DFT results

We ran DD-RSH-CAM on W_i in alpha-antimony telluride and found that its W–Te nearest-neighbour bond length for charge 0 is 2.48 angstrom.